Computed values

When Pt₂LuSi₂ [I4/mmm] is calculated with DFT-r2SCAN, the unscreened free-electron (Drude) plasma energy is 5.18 eV, the unscreened plasma energy (minimum over polarisation directions) is 4.80 eV, the first (lowest) plasmon energy is 17.06 eV, the localized surface plasmon resonance quality factor −ε1/ε2 at 633 nm is 0.30, the absorptance averaged over the solar spectrum in the opaque limit is 41 % and the T_vis of a 10 nm film is 33 %.

We ran DFT-r2SCAN on Zn₂Pd₄MgGe [P4/mmm] and found that its unscreened free-electron (Drude) plasma energy is 6.71 eV, its unscreened plasma energy (minimum over polarisation directions) is 6.39 eV, its first (lowest) plasmon energy is 16.11 eV, its localized surface plasmon resonance quality factor −ε1/ε2 at 633 nm is 1.1, its absorptance averaged over the solar spectrum in the opaque limit is 29 % and its T_vis of a 10 nm film is 48 %.

We ran DFT-r2SCAN on GaZn₂IrSc₄ [R3̄m] and found that its unscreened free-electron (Drude) plasma energy is 3.03 eV, its unscreened plasma energy (minimum over polarisation directions) is 2.75 eV, its first (lowest) plasmon energy is 13.75 eV, its absorptance averaged over the solar spectrum in the opaque limit is 48 %, its T_vis of a 10 nm film is 29 % and its hyperbolic bandwidth is 0.00 eV.

When AlCrRu₂ [P4/mmm] is calculated with DFT-r2SCAN, the unscreened free-electron (Drude) plasma energy is 3.48 eV, the unscreened plasma energy (minimum over polarisation directions) is 3.19 eV, the first (lowest) plasmon energy is 6.77 eV, the localized surface plasmon resonance quality factor −ε1/ε2 at 633 nm is 0.02, the absorptance averaged over the solar spectrum in the opaque limit is 40 % and the T_vis of a 10 nm film is 17 %.

When AuNiMn₂N [P4/mmm] is calculated with DFT-r2SCAN, the unscreened free-electron (Drude) plasma energy is 3.31 eV, the unscreened plasma energy (minimum over polarisation directions) is 2.12 eV, the first (lowest) plasmon energy is 11.09 eV, the absorptance averaged over the solar spectrum in the opaque limit is 48 %, the T_vis of a 10 nm film is 24 % and the hyperbolic bandwidth is 0.00 eV.

We ran DFT-r2SCAN on AlPd₂Ba₂ [Fdd2] and found that its unscreened free-electron (Drude) plasma energy is 2.36 eV, its unscreened plasma energy (minimum over polarisation directions) is 1.97 eV, its first (lowest) plasmon energy is 7.00 eV, its localized surface plasmon resonance quality factor −ε1/ε2 at 633 nm is 0.43, its absorptance averaged over the solar spectrum in the opaque limit is 45 % and its T_vis of a 10 nm film is 41 %.

When GaZn₁₆Y₂ [R3m] is calculated with DFT-r2SCAN, the unscreened free-electron (Drude) plasma energy is 4.37 eV, the unscreened plasma energy (minimum over polarisation directions) is 4.14 eV, the first (lowest) plasmon energy is 12.75 eV, the absorptance averaged over the solar spectrum in the opaque limit is 35 %, the T_vis of a 10 nm film is 11 % and the hyperbolic bandwidth is 0.00 eV.

When CdPtCa [Pnma] is calculated with DFT-r2SCAN, the unscreened free-electron (Drude) plasma energy is 4.49 eV, the unscreened plasma energy (minimum over polarisation directions) is 4.24 eV, the first (lowest) plasmon energy is 10.54 eV, the localized surface plasmon resonance quality factor −ε1/ε2 at 633 nm is 0.28, the absorptance averaged over the solar spectrum in the opaque limit is 40 % and the T_vis of a 10 nm film is 31 %.

When TiScS [P4/nmm] is calculated with DFT-r2SCAN, the unscreened free-electron (Drude) plasma energy is 1.54 eV, the first (lowest) plasmon energy is 18.58 eV, the absorptance averaged over the solar spectrum in the opaque limit is 54 %, the T_vis of a 10 nm film is 36 % and the average interband contribution to Im(ε) in the 800–2500 nm range is 25.

We ran DFT-r2SCAN on La3Ru3Zn8 [Immm] and found that its unscreened free-electron (Drude) plasma energy is 3.30 eV, its unscreened plasma energy (minimum over polarisation directions) is 2.56 eV, its first (lowest) plasmon energy is 12.78 eV, its localized surface plasmon resonance quality factor −ε1/ε2 at 633 nm is 0.38, its absorptance averaged over the solar spectrum in the opaque limit is 37 % and its T_vis of a 10 nm film is 24 %.

When Hf₃CBi₂ [Immm] is calculated with r2SCAN+rVV10, the unscreened free-electron (Drude) plasma energy is 4.17 eV, the unscreened plasma energy (minimum over polarisation directions) is 2.19 eV, the first (lowest) plasmon energy is 16.51 eV, the absorptance averaged over the solar spectrum in the opaque limit is 49 %, the T_vis of a 10 nm film is 26 % and the hyperbolic bandwidth is 0.00 eV.

When MoNbZr₂C₄ [R3m] is calculated with DFT-r2SCAN, the unscreened free-electron (Drude) plasma energy is 3.64 eV, the unscreened plasma energy (minimum over polarisation directions) is 3.54 eV, the first (lowest) plasmon energy is 22.00 eV, the localized surface plasmon resonance quality factor −ε1/ε2 at 633 nm is 0.03, the absorptance averaged over the solar spectrum in the opaque limit is 46 % and the T_vis of a 10 nm film is 34 %.

We ran DFT-r2SCAN on BaCa2Pt7B2 [R-3m] and found that its unscreened free-electron (Drude) plasma energy is 3.14 eV, its unscreened plasma energy (minimum over polarisation directions) is 2.73 eV, its first (lowest) plasmon energy is 16.57 eV, its localized surface plasmon resonance quality factor −ε1/ε2 at 633 nm is 0.39, its absorptance averaged over the solar spectrum in the opaque limit is 40 % and its T_vis of a 10 nm film is 29 %.

When Sc3Ru3SiP2 [P-62m] is calculated with DFT-r2SCAN, the unscreened free-electron (Drude) plasma energy is 3.91 eV, the unscreened plasma energy (minimum over polarisation directions) is 1.22 eV, the first (lowest) plasmon energy is 20.23 eV, the absorptance averaged over the solar spectrum in the opaque limit is 47 %, the T_vis of a 10 nm film is 24 % and the hyperbolic bandwidth is 1.12 eV.

We ran DFT-r2SCAN on Zr3Pt [Pm-3n] and found that its unscreened free-electron (Drude) plasma energy is 3.88 eV, its first (lowest) plasmon energy is 12.93 eV, its localized surface plasmon resonance quality factor −ε1/ε2 at 633 nm is 0.28, its absorptance averaged over the solar spectrum in the opaque limit is 34 %, its T_vis of a 10 nm film is 16 % and its average interband contribution to Im(ε) in the 800–2500 nm range is 52.

When Sc₄Sr₂As₃O₂ [I4/mmm] is calculated with DFT-r2SCAN, the unscreened free-electron (Drude) plasma energy is 2.51 eV, the unscreened plasma energy (minimum over polarisation directions) is 0.87 eV, the first (lowest) plasmon energy is 15.04 eV, the absorptance averaged over the solar spectrum in the opaque limit is 67 %, the T_vis of a 10 nm film is 69 % and the hyperbolic bandwidth is 0.00 eV.